DFT results

reconstructed fluorinated monoclinic HfO$_{2}$(-111) surface bearing F, after adsorption of 4.6 HF/nm², 1.31 nm² cell | r2SCAN+rVV10 (remark: a rebuilt layer, which a real surface needn't reach; from a provisional projection) | average ICOHP of intact back bonds to F and O before modification, for surface Hf that bonds to 1 added F -3.93 eV | modified-surface average ICOHP of uncleaved back bonds to fluorine and oxygen, for surface hafnium bound to 1 of the introduced fluorine atoms -3.82 eV